dhcp aluminum ([1-100], [11-20] shear strain component = +2.25%) was studied in PET-MAD-S 1.6 (machine-learned potential) (remark: without LO-TO splitting), where its ω_max(Γ) equals 338 1/cm.